DFT results

Crystal	Space group	Theory	Result
tetragonal La<sub>5</sub>Ir<sub>2</sub>Au	I4/mcm	r2SCAN meta-GGA	iridium electric field gradient (V<sub>zz</sub>) -10.8 ×10²¹ V/m²; quadrupole asymmetry parameter for iridium 0.75; Ir quadrupolar coupling constant C<sub>Q</sub> (absolute value) 213 MHz; highest ν<sub>NQR</sub>(Ir) 116 MHz; gold electric field gradient (V<sub>zz</sub>) -10.3 ×10²¹ V/m²; quadrupole asymmetry parameter for gold 0.00
monoclinic La<sub>6</sub>Rh<sub>2</sub>IrTe<sub>3</sub>	C2/m	r²SCAN+rVV10	iridium electric field gradient (V<sub>zz</sub>) -11.4 ×10²¹ V/m²; quadrupole asymmetry parameter for iridium 0.08; Ir quadrupolar coupling constant C<sub>Q</sub> (absolute value) 225 MHz; highest ν<sub>NQR</sub>(Ir) 113 MHz
InIr4Se8	F-43m	r2SCAN meta-GGA	iridium electric field gradient (V<sub>zz</sub>) -9.27 ×10²¹ V/m²; quadrupole asymmetry parameter for iridium 0.00; Ir quadrupolar coupling constant C<sub>Q</sub> (absolute value) 183 MHz; highest ν<sub>NQR</sub>(Ir) 91.4 MHz
hexagonal Hf<sub>3</sub>IrAl<sub>3</sub>Ge<sub>2</sub>	P-62m	r2SCAN meta-GGA	hafnium electric field gradient (V<sub>zz</sub>) -10.8 ×10²¹ V/m²; quadrupole asymmetry parameter for hafnium 0.86; Hf quadrupolar coupling constant C<sub>Q</sub> (absolute value) 880 MHz; highest ν<sub>NQR</sub>(Hf) 174 MHz; iridium electric field gradient (V<sub>zz</sub>) -3.44 ×10²¹ V/m²; quadrupole asymmetry parameter for iridium 0.00
tetragonal Pd<sub>5</sub>AuBi<sub>4</sub>	I4	r2SCAN meta-GGA	gold electric field gradient (V<sub>zz</sub>) -18.4 ×10²¹ V/m²; quadrupole asymmetry parameter for gold 0.00; Au quadrupolar coupling constant C<sub>Q</sub> (absolute value) 243 MHz; highest ν<sub>NQR</sub>(Au) 122 MHz
hexagonal CaIr<sub>2</sub>Al<sub>9</sub>	P6/mmm	r2SCAN meta-GGA	iridium electric field gradient (V<sub>zz</sub>) -4.33 ×10²¹ V/m²; quadrupole asymmetry parameter for iridium 0.00
tetragonal Nb<sub>2</sub>FeCoIr<sub>2</sub>Zn<sub>2</sub>	P-4m2	r2SCAN meta-GGA	cobalt electric field gradient (V<sub>zz</sub>) -0.65 ×10²¹ V/m²; Co quadrupolar coupling constant C<sub>Q</sub> (absolute value) 6.56 MHz; highest ν<sub>NQR</sub>(Co) 1.38 MHz
tetragonal AuInSe<sub>2</sub>	P-42<sub>1</sub>m	r²SCAN+rVV10	gold electric field gradient (V<sub>zz</sub>) -49.6 ×10²¹ V/m²; quadrupole asymmetry parameter for gold 0.33; Au quadrupolar coupling constant C<sub>Q</sub> (absolute value) 656 MHz; highest ν<sub>NQR</sub>(Au) 334 MHz
orthorhombic Zr<sub>4</sub>AuC<sub>2</sub>	Cmcm	r2SCAN meta-GGA	gold electric field gradient (V<sub>zz</sub>) 28.0 ×10²¹ V/m²; quadrupole asymmetry parameter for gold 0.87; Au quadrupolar coupling constant C<sub>Q</sub> (absolute value) 371 MHz; highest ν<sub>NQR</sub>(Au) 208 MHz
tetragonal HfPtAu	P4/mmm	r2SCAN meta-GGA	platinum electric field gradient (V<sub>zz</sub>) -20.3 ×10²¹ V/m²; quadrupole asymmetry parameter for platinum 0.00; gold electric field gradient (V<sub>zz</sub>) -11.7 ×10²¹ V/m²; quadrupole asymmetry parameter for gold 0.00; Au quadrupolar coupling constant C<sub>Q</sub> (absolute value) 155 MHz; highest ν<sub>NQR</sub>(Au) 77.5 MHz
monoclinic Ba<sub>6</sub>IrP<sub>2</sub>Br<sub>3</sub>	C2/m	r²SCAN+rVV10	iridium electric field gradient (V<sub>zz</sub>) 0.142 ×10²¹ V/m²; quadrupole asymmetry parameter for iridium 0.78; Ir quadrupolar coupling constant C<sub>Q</sub> (absolute value) 2.80 MHz; highest ν<sub>NQR</sub>(Ir) 1.54 MHz
tetragonal Cr<sub>3</sub>CoIr<sub>4</sub>	I4/mmm	r2SCAN meta-GGA	cobalt electric field gradient (V<sub>zz</sub>) -1.82 ×10²¹ V/m²; Co quadrupolar coupling constant C<sub>Q</sub> (absolute value) 18.5 MHz; highest ν<sub>NQR</sub>(Co) 3.96 MHz; iridium electric field gradient (V<sub>zz</sub>) 9.29 ×10²¹ V/m²; quadrupole asymmetry parameter for iridium 0.01
orthorhombic CaLaPt	Amm2	r2SCAN meta-GGA	platinum electric field gradient (V<sub>zz</sub>) -33.7 ×10²¹ V/m²; quadrupole asymmetry parameter for platinum 0.32
hexagonal Hf<sub>2</sub>Ti<sub>3</sub>Ir	P6<sub>3</sub>/mmc	r2SCAN meta-GGA	iridium electric field gradient (V<sub>zz</sub>) 27.3 ×10²¹ V/m²; quadrupole asymmetry parameter for iridium 0.00; Ir quadrupolar coupling constant C<sub>Q</sub> (absolute value) 538 MHz; highest ν<sub>NQR</sub>(Ir) 269 MHz
tetragonal RhPd<sub>3</sub>Pt<sub>2</sub>	P4/mmm	r2SCAN meta-GGA	platinum electric field gradient (V<sub>zz</sub>) -0.65 ×10²¹ V/m²; quadrupole asymmetry parameter for platinum 0.00
monoclinic Sr<sub>8</sub>RhAgAu<sub>2</sub>	P2/m	r2SCAN meta-GGA	gold electric field gradient (V<sub>zz</sub>) -2.23 ×10²¹ V/m²; quadrupole asymmetry parameter for gold 0.20; Au quadrupolar coupling constant C<sub>Q</sub> (absolute value) 29.5 MHz; highest ν<sub>NQR</sub>(Au) 14.9 MHz
monoclinic Mg<sub>4</sub>Pt<sub>2</sub>Ga<sub>3</sub>	C2/m	r2SCAN meta-GGA	platinum electric field gradient (V<sub>zz</sub>) -8.52 ×10²¹ V/m²; quadrupole asymmetry parameter for platinum 0.58
trigonal Ag<sub>7</sub>Au<sub>2</sub>	P-31m	r2SCAN meta-GGA	gold electric field gradient (V<sub>zz</sub>) 4.81 ×10²¹ V/m²; quadrupole asymmetry parameter for gold 0.00; Au quadrupolar coupling constant C<sub>Q</sub> (absolute value) 63.6 MHz; highest ν<sub>NQR</sub>(Au) 31.8 MHz
Pd5HgSe	P4/mmm	r2SCAN meta-GGA	mercury electric field gradient (V<sub>zz</sub>) -0.79 ×10²¹ V/m²; quadrupole asymmetry parameter for mercury 0.00; Hg quadrupolar coupling constant C<sub>Q</sub> (absolute value) 7.35 MHz; highest ν<sub>NQR</sub>(Hg) 3.67 MHz
TaFeRuPt	Pmmm	r2SCAN meta-GGA	tantalum electric field gradient (V<sub>zz</sub>) -1.68 ×10²¹ V/m²; quadrupole asymmetry parameter for tantalum 0.34; Ta quadrupolar coupling constant C<sub>Q</sub> (absolute value) 129 MHz; highest ν<sub>NQR</sub>(Ta) 27.2 MHz
monoclinic PdAuTeO<sub>6</sub>	C2/c	r2SCAN meta-GGA	gold electric field gradient (V<sub>zz</sub>) -12.9 ×10²¹ V/m²; quadrupole asymmetry parameter for gold 0.55; Au quadrupolar coupling constant C<sub>Q</sub> (absolute value) 171 MHz; highest ν<sub>NQR</sub>(Au) 89.8 MHz
rhombohedral SrAu<sub>6</sub>Si	R-3m	r2SCAN meta-GGA	gold electric field gradient (V<sub>zz</sub>) -15.8 ×10²¹ V/m²; quadrupole asymmetry parameter for gold 0.23
La5Ir2Ge5	C2/m	r2SCAN meta-GGA	iridium electric field gradient (V<sub>zz</sub>) 37.8 ×10²¹ V/m²; quadrupole asymmetry parameter for iridium 0.27; Ir quadrupolar coupling constant C<sub>Q</sub> (absolute value) 746 MHz; highest ν<sub>NQR</sub>(Ir) 378 MHz
orthorhombic Sc<sub>3</sub>RuPt<sub>2</sub>Ge<sub>3</sub>	Amm2	r2SCAN meta-GGA	ruthenium electric field gradient (V<sub>zz</sub>) -1.10 ×10²¹ V/m²; Ru quadrupolar coupling constant C<sub>Q</sub> (absolute value) 12.2 MHz; highest ν<sub>NQR</sub>(Ru) 3.36 MHz; platinum electric field gradient (V<sub>zz</sub>) -7.65 ×10²¹ V/m²; quadrupole asymmetry parameter for platinum 0.29
KHg(HF2)F4	P-1	r2SCAN meta-GGA	mercury electric field gradient (V<sub>zz</sub>) -13.7 ×10²¹ V/m²; quadrupole asymmetry parameter for mercury 0.33
orthorhombic SrAuScSe<sub>3</sub>	Pnma	r2SCAN meta-GGA	gold electric field gradient (V<sub>zz</sub>) 15.3 ×10²¹ V/m²; quadrupole asymmetry parameter for gold 0.08
MnPt3Te8	R-3m	r²SCAN+rVV10	platinum electric field gradient (V<sub>zz</sub>) -6.59 ×10²¹ V/m²; quadrupole asymmetry parameter for platinum 0.97
hexagonal ZrAu<sub>2</sub>	P6/mmm	r2SCAN meta-GGA	gold electric field gradient (V<sub>zz</sub>) 24.8 ×10²¹ V/m²; quadrupole asymmetry parameter for gold 0.00
La2IrAgGe4	Amm2	r2SCAN meta-GGA	iridium electric field gradient (V<sub>zz</sub>) 2.56 ×10²¹ V/m²; quadrupole asymmetry parameter for iridium 0.68; Ir quadrupolar coupling constant C<sub>Q</sub> (absolute value) 50.6 MHz; highest ν<sub>NQR</sub>(Ir) 27.2 MHz; silver electric field gradient (V<sub>zz</sub>) -2.62 ×10²¹ V/m²
monoclinic La<sub>3</sub>Pt<sub>2</sub>Ga<sub>4</sub>	C2/m	r2SCAN meta-GGA	platinum electric field gradient (V<sub>zz</sub>) -16.3 ×10²¹ V/m²; quadrupole asymmetry parameter for platinum 0.95
cubic YbIr<sub>2</sub>	Fd-3m	r2SCAN meta-GGA	iridium electric field gradient (V<sub>zz</sub>) -20.3 ×10²¹ V/m²; quadrupole asymmetry parameter for iridium 0.00; Ir quadrupolar coupling constant C<sub>Q</sub> (absolute value) 400 MHz; highest ν<sub>NQR</sub>(Ir) 200 MHz
hexagonal Au<sub>2</sub>Ge<sub>3</sub>	P6<sub>3</sub>/mmc	r2SCAN meta-GGA	gold electric field gradient (V<sub>zz</sub>) -3.50 ×10²¹ V/m²; quadrupole asymmetry parameter for gold 0.00; Au quadrupolar coupling constant C<sub>Q</sub> (absolute value) 46.3 MHz; highest ν<sub>NQR</sub>(Au) 23.2 MHz